{"formula": "NbTa₇N₄", "sg": "P3m1", "case": "neutral V(Nb) defect, pure-element reservoirs, 48-atom supercell", "xc": "GGA-PBEsol", "defect formation energy [eV]": 3.07}
{"formula": "Al8PAs5Sb2", "sg": "Pm", "case": "neutral Al interstitial, 48-atom cell, from the pure elements", "xc": "PET-OMat-S (machine-learned potential)", "defect formation energy [eV]": 2.35}
{"formula": "CoTeI", "case": "neutral I vacancy in a sheet, 36-atom cell, from the pure elements", "xc": "PET-OMat-S (machine-learned potential)", "defect formation energy [eV]": 1.56}
{"formula": "Pb2CdSe3", "sg": "P-3m1", "case": "neutral Pb-on-Cd antisite, 24-atom cell, from the pure elements", "xc": "LDA", "remark": "doubtful: it includes the strain energy of another functional's geometry", "defect formation energy [eV]": -0.30}
{"formula": "Zn₂Pt₃La₂", "sg": "P2₁/m", "case": "neutral V(La) defect (12-fold site), pure-element reservoirs, 28-atom supercell", "xc": "r²SCAN", "remark": "doubtful: it includes the strain energy of another functional's geometry", "defect formation energy [eV]": 3.12}
{"formula": "ZrCdTlF₇", "sg": "Cmcm", "case": "neutral V(Tl) defect, pure-element reservoirs, 40-atom supercell", "xc": "GGA-PBEsol", "defect formation energy [eV]": 3.26}
{"formula": "filled beta-Mn-type Ni₂Mo₃N", "case": "neutral V(N) defect, pure-element reservoirs, 24-atom supercell", "xc": "MACE-MPA-0 (machine-learned potential)", "defect formation energy [eV]": 1.51}
{"formula": "MgO", "sg": "Ibam", "case": "neutral H interstitial, 48-atom cell, Mg-rich", "xc": "GGA-PBEsol", "defect formation energy [eV]": 1.93}
{"formula": "YLa₆S₈", "sg": "I4/mmm", "case": "neutral V(S) defect (6-fold site), pure-element reservoirs, 30-atom supercell", "xc": "GGA-PBEsol", "defect formation energy [eV]": 5.00}
{"formula": "Sn₂Y₂La₂O", "sg": "I4/mmm", "case": "neutral V(Sn) defect, pure-element reservoirs, 35-atom supercell", "xc": "SCAN+rVV10", "remark": "doubtful: it includes the strain energy of another functional's geometry", "defect formation energy [eV]": 3.78}
{"formula": "NbTa₃Hf₃C₇", "sg": "P1", "case": "neutral Nb(Hf) defect (site 1 of 3), pure-element reservoirs, 28-atom supercell", "xc": "LDA", "remark": "doubtful: it includes the strain energy of another functional's geometry", "defect formation energy [eV]": 1.16}
{"formula": "Cu₂YCaGe₂", "sg": "P3̄m1", "case": "neutral Cu(Ge) defect, pure-element reservoirs, 24-atom supercell", "xc": "r²SCAN", "remark": "doubtful", "defect formation energy [eV]": 1.64}